Simulation summary

Task: estimate the r²SCAN result for V$_3$InO$_8$ in Pnnm.
Answer: largest single-site spin moment (m$_{max}$) 1.780 μ_B